antifluorite Mg2Ge (Fm-3m), (111) surface, 14.7 Å film by r2SCAN+D3(BJ) => electron affinity 2.60 eV
Ag2HgSiSeTe3 (Cm), (010) surface, 4.4 Å film by DFT-PBEsol => electron affinity 3.78 eV
La2LuScO6 (P-6m2), (11-20) surface, 7.5 Å film by DFT-PBEsol => electron affinity 1.69 eV
Fr3As(0001) slab (P63/mmc), 5.7 Å film by DFT-r2SCAN => electron affinity 1.70 eV
FeTlBr3(010) slab (Pnma), 7.6 Å film by HISS => electron affinity 2.85 eV
ZnTlLiSe2(010) slab (C2/m), 6.2 Å film by DFT-PBEsol => electron affinity 3.38 eV
TeSe2 (C2), 2D sheet, 1 layer by SCAN+rVV10 (remark: doubtful: it relaxed to a cell whose proportions differ from the given one's by over 8%) => electron affinity 3.83 eV
SnGeSTe (Pm), sheet, 2 layers by r2SCAN+rVV10 (remark: doubtful) => electron affinity 4.76 eV
Hg2SSe (I-42d), (110) surface, 8.5 Å film by r2SCAN+rVV10 => electron affinity 4.75 eV
Ag2S (P212121), (001) surface, 3.5 Å film by DFT-HSE06 => electron affinity 3.72 eV; vs lab value: Ag2S (P21/c): electron affinity = 3.66 eV
CrTl2NaCl6(10-10) slab (P-3m1), 6.0 Å film by HSE12s => electron affinity 3.41 eV
NaGeP(11-20) slab (P63mc), 9.0 Å film by HISS => electron affinity 3.16 eV
SnPb4SSe4(11-20) slab (R3m), 6.4 Å film by DFT-r2SCAN => electron affinity 3.85 eV
Na3BrI2(110) slab (I4/mmm), 6.3 Å film by DFT-HSE06 => electron affinity 1.95 eV
orthorhombic CsMnO4 (Pnma), (001) surface, 7.9 Å film by r2SCAN+rVV10 => electron affinity 5.00 eV
GaS (Pnnm), (100) surface, 10.4 Å film by AM05 => electron affinity 3.94 eV
Y2SrF8(001) slab (C2), 15.4 Å film by DFT-PBEsol => electron affinity 1.48 eV
Ga2Cs2As2O(110) slab (C2/m), 7.6 Å film by DFT-PBEsol => electron affinity 1.83 eV
AlNaF4(110) slab (Cmcm), 3.5 Å film by DFT-PBEsol => electron affinity 2.13 eV
Al2In3P3Sb2(010) slab (Cm), 6.3 Å film by PBEsol+D3(BJ) => electron affinity 4.62 eV
TaTe4I (P-1), 2D sheet, 2 layers by TASK => electron affinity 4.35 eV
CdPb2S3(001) slab (Immm), 18.2 Å film by HSEsol => electron affinity 3.60 eV
BaHOBr (Pnma), (010) surface, 6.5 Å film by HSEsol+SOC => electron affinity 1.31 eV
CdCu2SiS3Se(010) slab (Cm), 15.5 Å film by r2SCAN+D3(BJ)-ATM => electron affinity 4.13 eV
LiIO3 (P63), (10-10) surface, 14.0 Å film by SCAN => electron affinity 2.83 eV
CaAg2GeS4 (I222), (100) surface, 10.2 Å film by DFT-PBEsol => electron affinity 4.47 eV
RbAu2AsS4 (I222), (100) surface, 9.3 Å film by HISS => electron affinity 3.85 eV
InGeS3, substitutional zinc impurity at the indium site in a sheet, 1 in 8 by HISS (remark: doubtful: the k-mesh, or the interpolation on it, may be too coarse) => electron affinity 6.84 eV
ordered CdSe0.5Te0.5(100) slab (P4/nmm), 8.3 Å film by DFT-PBEsol => electron affinity 3.87 eV
CuMgAs(11-20) slab (P3m1), 6.2 Å film by DFT-r2SCAN => electron affinity 4.10 eV
CuCsF3(100) slab (P4/mbm), 12.9 Å film by r2SCAN+rVV10 => electron affinity 5.67 eV
Sb2SSe2 (R-3m), 2D sheet, 2 layers by TASK => electron affinity 4.30 eV